DFT results

Meep, on r2SCAN+rVV10 with the gap of HSE06 predicts that arsenopyrite-type FeAsSe has a polarization extinction ratio (PER) of the wire grid at 365 nm of 49.5 dB and a wire-grid polarizer transmittance at 365 nm of 48 %. Meep, on r2SCAN+rVV10 with the gap of HSE06 gives trigonal lithium silver lead telluride Li₃AgPb₂Te₄ (P3m1, #156) a polarization extinction ratio (PER) of the wire grid at 365 nm of 42.2 dB and a wire-grid polarizer transmittance at 365 nm of 63 %. Meep, on r2SCAN+U with the gap of HSE06 predicts that rhombohedral nickel palladium oxide NiPdO₃ (R-3, #148) has a polarization extinction ratio (PER) of the wire grid at 365 nm of 33.4 dB and a wire-grid polarizer transmittance at 365 nm of 60 %. an index that was given by hand predicts that Ba4Pd3Si20 (Pm-3n) (gap: HSE06, wavelength: 365, period: 100, width: 30, height: 150) (remark: with an index that was given by hand) has a polarization extinction ratio (PER) of the wire grid at 365 nm of 52.3 dB, a wire-grid polarizer transmittance at 365 nm of 59 %, a refractive index n of the film at 365 nm of 3.91 and a k (film, λ = 365 nm) of 2.30. Meep, on r2SCAN with the gap of HSE06 gives DySb3Se6 (P21/m) a polarization extinction ratio (PER) of the wire grid at 365 nm of 44.8 dB and a wire-grid polarizer transmittance at 365 nm of 61 %. Meep, on r2SCAN gives rhombohedral SrLa₃Al₆Th₄Si₆O₁₀ (R3m, #160) a polarization extinction ratio (PER) of the wire grid at 365 nm of 30.3 dB and a wire-grid polarizer transmittance at 365 nm of 65 %. Meep, on r2SCAN predicts that TaWSi4 (P4/mmm) has a polarization extinction ratio (PER) of the wire grid at 365 nm of 60.1 dB and a wire-grid polarizer transmittance at 365 nm of 58 %. Meep, on r2SCAN with the gap of HSE06 gives orthorhombic lithium calcium antimonide LiCaSb (Pnma, #62) a polarization extinction ratio (PER) of the wire grid at 365 nm of 47.1 dB and a wire-grid polarizer transmittance at 365 nm of 61 %. Meep, on r2SCAN predicts that rhombohedral Sc₂In₂Te₃Se (R3m, #160) has a polarization extinction ratio (PER) of the wire grid at 365 nm of 42.2 dB and a wire-grid polarizer transmittance at 365 nm of 62 %. Meep, on r2SCAN with the gap of HSE06 predicts that rhombohedral Bi₂Se₂S (R-3m, #166) has a polarization extinction ratio (PER) of the wire grid at 365 nm of 48.6 dB and a wire-grid polarizer transmittance at 365 nm of 58 %. Meep, on r2SCAN gives θ-tantalum(III) nitride (P-6m2, #187) (gap: HSE06, wavelength: 365, period: 100, width: 30, height: 225) a polarization extinction ratio (PER) of the wire grid at 365 nm of 60.4 dB and a wire-grid polarizer transmittance at 365 nm of 47 %. Meep, on r2SCAN+rVV10 with the gap of G0W0 from r2SCAN gives cubic RhAsSe (P2₁3, #198) (gap: G0W0, wavelength: 365, period: 100, width: 30, height: 150) a polarization extinction ratio (PER) of the wire grid at 365 nm of 48.8 dB and a wire-grid polarizer transmittance at 365 nm of 59 %.